According to TASK, Ga-on-Si substitution near the SiO₂/polar GaN interfaces (5.9 Å deep in a-SiO₂ on Ga-face GaN (0001), interface 1, 4 O neighbours) (remark: one site in one model; one charge is only metastable; the same calculation in HSE06 missed its lab check) has a transition level above valence band of GaN (0/-1) of -0.34 eV.